DFT results

formula  case  functional  remark  equilibrium charge state at E_F = E_VBM of Si [e]  stable charge q with the Fermi energy at the bottom of the Si conduction band [e]
substitutional C on the Si site with added H near the HfO2/Si(001) interface  3.2 Å into the Si from interface 1, the upper (001) face of Si against HfO2  HISS  one site in one model; shallow levels aren't counted; the passivant doesn't stay bonded at the defect; its depth differs with its charge  1  -1
interstitial H near the interface of HfO2/SiO2 on Si(001)  1.3 Å into the amorphous HfO2 from interface 3, the second interface of SiO2 with HfO2, bonded to 1 O at charge +1, bonded to 2 Hf at charge -1  HSE  one site in one model; shallow levels aren't counted; includes a wider rearrangement of the stack  1  -1
O dangling bond (backed by one Si) near the interface of SiO2 on Si(111)  4.2 Å into the amorphous SiO2 from interface 1  HSE  one site in one model; shallow levels aren't counted; the defect moves or rebonds away from this site; its rebonding leaves an atom further out short of a bond  1  0.00